Calculated properties

r²SCAN+rVV10 predicts that the (331) surface of KNa2As [Fm-3m] has a surface energy of 0.4 J m-2.